{"compound": "orthorhombic KNbO₃", "system": "Si_O (6-fold site), 1 in 18", "method": "TPSSh", "computed HOMO-LUMO gap [eV]": 1.135, "M_tot per cell [μ_B]": 2}
{"compound": "BaSrVO₄", "space_group": "Cmcm, No. 63", "method": "DFT (PBEsol)", "net spin moment [Bohr magnetons per atom]": 0.11}
{"compound": "MgZn2N2", "space_group": "P-3m1", "system": "(10-11) surface, 10.2 Å film", "method": "PET-OMat-S (machine-learned potential)", "surface formation energy [J/m²]": 0.84}
{"compound": "MgScRhZn", "space_group": "F-43m", "system": "(110) surface, 11.3 Å film", "method": "DFT-LDA", "computed bandgap [eV]": 0.00}